| Compound | Space group | System | Functional | Remark | Substitution energy [eV] |
|---|---|---|---|---|---|
| Ca2LaCu | P4mm | Ag substituting for Cu, 1 in 8 | r2SCAN meta-GGA | - | -0.35 |
| CaZnGe | P63/mmc | Al replacing Zn, 1 in 8 | HSE06 hybrid DFT | - | 0.49 |
| Y4Pd2Ag | R-3m | In replacing Pd, 1 in 8 | r²SCAN+rVV10 | doubtful: it includes the strain energy of another functional's geometry | 0.45 |
| CuBS2 | I-42d | As replacing Cu, 1 in 10 | DFT (PBEsol) | - | 3.75 |
| Ba3Mg2Zn | P4/mmm | Cd replacing Zn, 1 in 4 | HSE06 hybrid DFT | - | -0.34 |
| Ga3Al5N7P | P3m1 | Cd replacing Al (site 1 of 5), 1 in 15 | SevenNet-0 (machine-learned potential) | - | 4.35 |
| Co2MoSi3 | R3m | Ge replacing Si (site 1 of 3), 1 in 12 | r2SCAN meta-GGA | - | 0.60 |
| K2NaFeO3 | Cmme | As replacing O (next to 1 Fe), 1 in 12 | HSE06 hybrid DFT | - | 4.36 |